Computed values

Ru incorporated on the In sublattice in InP ([defect] = 1×10²⁰ cm⁻³, q = +1, ignoring scattering from mobile carriers) was studied in r²SCAN + T-matrix and Boltzmann transport (remark: this method missed its lab check on dopants that give free carriers; the defect's scattering is probably a little low), where its κL (300 K, defect IFC perturbation only) equals 35.2 W m⁻¹ K⁻¹. Within HSE06 (partly with r²SCAN force constants) + T-matrix and Boltzmann transport, the B interstitial in zinc blende SiC ([defect] = 1×10²⁰ cm⁻³, q = +3, ignoring scattering from mobile carriers) (remark: the same calculation in r2SCAN missed its lab check on dopants that give free carriers; the defect's scattering is probably a little low; may not be converged in the phonon mesh) is found to have a lattice thermal conductivity at 300 K with defect scattering from force-constant changes only (defect mass neglected) of 375 W m⁻¹ K⁻¹.